DFT results

With rev-vdW-DF2, we obtain for S (P$\bar{1}$) (under an applied pressure of 1.5 GPa) a directional harmonic mean hole mass ⟨1/m$_h$*⟩⁻¹ of 2.482 mₑ.
Calculations on bismuth nickel oxide (BiNiO$_3$) (R3c) (uniaxially strained by -1% along [0001]) with DFT (PBEsol) yield an average volume per atom of 11.0 Å3/atom.
Calculations on ordered GaP$_{0.2}$As$_{0.6}$Sb$_{0.2}$ (Imm2) with GFN1-xTB (tight binding) yield a min. optical phonon freq. at Γ (imag. as negative) of 32.75 cm-1.
Calculations on In3AlNP3 (Amm2) with SevenNet-0 (machine-learned potential) yield a formation enthalpy of -0.13 eV per atom.
Calculations on TiMnFePt intermetallic (Pmmm) (uniaxially strained by -2.4% along [001]) with DFT (r2SCAN) (remark: doubtful) yield an average volume per atom of 14.1 Å3/atom.
With SevenNet-0 (machine-learned potential), we obtain for Ta$_3$Ag intermetallic (Pm$\bar{3}$n) a bulk modulus of 171 GPa.
Calculations on Sc3CoRh2Pt6 (C2/m) with DFT (r2SCAN) yield a shortest Rh nearest-neighbour distance of 2.736 Å and a largest Rh–ligand distance in the first coordination shell of 2.852 Å.
With HSE06+D3(BJ), we obtain for C$_{26}$H$_{12}$Br$_4$GaS$_{14}$ (P2$_1$/m) (biaxial ε$_∥$ = +1.6%, (001) plane) a calculated bandgap of 0.00 eV.